ordered In0.5Ga0.5F2 (Cmcm) was studied in r²SCAN, where its m_h* along a equals 0.83 m_e, its c-axis hole mass m_h,c equals 5.4 m_e and its effective hole mass parallel to b equals 9.6 m_e.
Y3O2F5 (Pnma) was studied in r²SCAN, where its m_h* along a equals 0.94 m_e and its c-axis hole mass m_h,c equals 25 m_e.